Calculated properties

With WC, we obtain for Sc3Ga2AlN6 (space group Cm) an electron effective mass of 0.33 electron masses.